Calculated properties

alpha-Al2O3 (R-3c), As_{Al} defect, lowest formation energy configuration for each q
functional: DD-r2SCAN
remark: not checked against measurements
lowest principal value of the force dipole tensor at defect charge q = 0 (positive when it dilates the crystal): 11.3 eV
intermediate eigenvalue of the elastic dipole tensor in charge state 0 (positive for lattice expansion): 18.1 eV
largest eigenvalue of the defect force-dipole tensor at charge 0 (positive when the defect expands the lattice): 18.1 eV

Y-doped layered hexagonal GaN (8.33% of cation sites, layers held flat), Ga44Y4N48 SQS supercell, one configuration, coherent with wurtzite (0001) at +3% biaxial strain
functional: LDA
remark: not checked against measurements
total energy relative to the wurtzite-structure film: 366.8 meV per formula unit

ZrAu3 (Pmmn), with the a axis shorter than b
functional: r2SCAN + Boltzmann transport
remark: this method missed its lab check
electrical resistivity due to phonon scattering at 373 K, current along a: 41.0 μΩ-cm
phonon-limited electrical resistivity along b at 373 K: 25.5 μΩ-cm
ρ_ph along the c axis at 373 K: 53.9 μΩ-cm
average electrical resistivity over crystal directions at 373 K, phonon scattering only: 36.5 μΩ-cm

gaseous Fe(acac)2⁻, quartet, anion of: bis(acetylacetonato)iron
functional: ωB97X-D3(BJ)
shortest center-to-ligand Fe-O distance: 1.907 Å
center-to-ligand d_max(Fe–O): 2.108 Å
smallest O–Fe–O bond angle: 86 deg
largest O–Fe–O bond angle: 117 deg

cassiterite (SnO2), N_{O}-H_{i} associate, net charge +1, electron spin 1/2, roughly Cs local symmetry
functional: PBEsol on HSE06 geometries
remark: a lower, rearranged state exists
sum of H atomic spin populations: 0.00 electrons
sum of N atomic spin populations: 0.85 electrons
sum of O atomic spin populations: 0.17 electrons
sum of Sn atomic spin populations: -0.02 electrons

Ge, C_{Ge}-Sn_{Ge} associate, at the measured lattice, charge 0, atom: Sn with 1 C at 2.27 Å and 3 Ge at 2.62 Å, part of the defect
functional: PBEsol ΔSCF on r2SCAN geometries
remark: such values missed their lab check, which had only other elements; one k-point can split like atoms by about 0.3 eV
Sn 3d core-level binding energy shift relative to substitutional Sn on the Ge site in charge state 0: 0.26 eV

gas-phase oxidative-addition pathway from Ru(CH2CHCHCH2)(CO)2 + SiH4 to RuH(CH2CHCHCH2)(SiH3)(CO)2
functional: ωB97M-V//ωB97X-D3(BJ)
remark: this method missed its lab check on activation energies; a far lower saddle may exist
enthalpy of the singlet transition state for step 2 of 2 relative to the separated reactants at 298 K: -79.3 kJ mol⁻¹

SrTiO3–BaTiO3 perovskite superlattice with (110) orientation, 1 and 1 cation planes in turn, stress-free, space group Pm, pseudocubic axes a ≤ b, single domain at 0 K and fixed strain
functional: PBEsol
remark: the same calculation in r2SCAN+rVV10 missed its lab check; the cell is polar, so this may be a frozen ferroelectric's response; omits the quantum motion that keeps real SrTiO3 non-polar
orientationally averaged static dielectric constant: 149
total (electronic + ionic) out-of-plane dielectric constant: 66.4
static κ along the a axis: 87.3
total (electronic + ionic) dielectric constant along b: 87.3
static ε_r along c: 273

polar orthorhombic (Pca21) ZrO2 with Gd on 6.25% of the cation sites and Nb on 6.25% of the cation sites, zero stress, single Zr28Gd2Nb2O64 SQS, homogeneous polarization switching via Pbcm, O ions crossing the cation planes
functional: r²SCAN
remark: the same calculation in r2SCAN+rVV10 missed its lab check; real films switch at far lower fields
forward intrinsic coercive field (maximum-slope estimate from the switching path): 14.2 MV/cm
intrinsic coercive field for backward switching, from the steepest slope of the energy path: 14.0 MV/cm

rupture of the Ge–H bond of the Ge model cluster GeH(GeH3)2–H by HCl(aq), direct mechanism with no adduct intermediate, 3 additional explicit waters, preformed etchant complex at 1 mol/L
functional: ωB97M-V/SMD//B3LYP-D4
remark: this method missed its lab check; ωB97M-V's barriers for Ge and SiGe are far above those from measured etch rates
maximum Gibbs energy rise from the reactants or any minimum to a later transition state at 25 °C: 115.9 kJ mol⁻¹
log10 k (Eyring, per bond, k in s⁻¹, 25 °C, 1 M preassociated etchant): -7.5

the gas-phase dissociation TaCl2I → TaCl2 + I
functional: PBE0-D3(BJ)//ωB97X-D3(BJ)
remark: not checked against measurements; a ground state's spin is unsure
bond dissociation energy (BDE) at 0 K: 3.34 eV

Ir3LuB2 (P6/mmm), (11-20) single crystal, transport along [0001], fully diffuse surface scattering (p = 0)
functional: RPBE + a Boltzmann size-effect model
remark: not checked against measurements; its bulk resistivity comes from a calculation that missed its lab check; the phonons aren't converged; the lattice has imaginary phonons at 295 K in one or more functionals
ρ(295 K) of a square wire, w = h = 5 nm: 35.9 μΩ-cm
ρ(295 K) of a square wire, w = h = 10 nm: 32.2 μΩ-cm
ρ(295 K) of a square wire, w = h = 20 nm: 30.4 μΩ-cm

interstitial H in amorphous Ga-Zn oxide (Ga:Zn = 1:5), 150-atom sample no. 7, Fermi level at the conduction band minimum, against ½H2
functional: HSE06
remark: a learned potential made the glass; not checked against measurements; includes a lasting rearrangement of the glass
formation energy of the charge -1 defect at its most stable site as an OH group with two electrons trapped alongside: -0.08 eV

aqueous cleavage of the B-O bond of [B(OH)3-OSiH3]⁻ (a cluster model of borosilicate glass) by acid hydrolysis with H3O⁺, microsolvated by 3 additional H2O, c(etchant) = 1 mol/L, dissociative path
functional: ωB97M-V/SMD//B3LYP-D4
remark: this method missed its lab check; the change with temperature is unreliable
maximum Gibbs energy rise from the reactants or any minimum to a later transition state at 80 °C: 32.9 kJ mol⁻¹
log10 of the Eyring rate constant per bond (s⁻¹) at 80 °C and 1 M etchant: 8.0
maximum Gibbs energy rise from the reactants or any minimum to a later transition state at 160 °C: 33.3 kJ mol⁻¹
log10 of the Eyring rate constant per bond (s⁻¹) at 160 °C and 1 M etchant: 8.9

substrate-free HfO2 film 6 cation layers thick, cut parallel to the (010) plane of the antipolar Pbca crystal, 10.0 × 5.2 × 5.0 Å cell setting, +1.5% equibiaxial strain, adsorbate-free
functional: r2SCAN+rVV10
remark: not checked against measurements
⟨d_M–O⟩ for surface μ_2-O: 1.95 Å
avg. Bader charge of surface O (CN = 2): -1.22 e
⟨d_M–O⟩ for surface μ_3-O: 2.09 Å
avg. Bader charge of surface O (CN = 3): -1.33 e
⟨d_M–O⟩ for surface μ_4-O: 2.18 Å
avg. Bader charge of surface O (CN = 4): -1.36 e

gaseous SrH2⁻, doublet, anion of: strontium dihydride
functional: ωB97X-D3(BJ)
r(Sr-H) (center to ligand): 2.263 Å
H–Sr–H angle: 116 deg